At the HSE06+BSE level, AlAsO<sub>4</sub> (I-4, tetragonal) (ε<sub>biax</sub> = +1% in the (001) plane) shows a binding energy of the lowest direct exciton of 1.904 eV, an energy of the lowest bright exciton of 5.473 eV and a refractive index at 589 nm with excitons of 1.586. In experiments on unstrained AlAsO4 (trigonal, P3121), the refractive index is 1.596 (at 589.6 nm).